- interface between SiO$_2$ and Si(001), Si dangling bond (backed by three Si, a model of the Pb1 centre) with N in place of the Si near the interface, located in Si, interface 2 at a distance of 0.7 Å: hybrid DFT (HSE06) (remark: one site in one model; shallow levels aren't counted) stable charge across the gap of Si 0.00 e